{"compound": "MgTi2Sn", "space_group": "P4/mmm", "method": "WC", "density of electronic states g(E) within roughly 0.2 eV on either side of the Fermi level [states/eV per atom]": 1.021, "average v_F [10⁵ m/s]": 3.056}
{"compound": "Al2B3P4N", "space_group": "R3m", "method": "optB88-vdW", "density of electronic states g(E) within roughly 0.2 eV on either side of the Fermi level [states/eV per atom]": 0.065}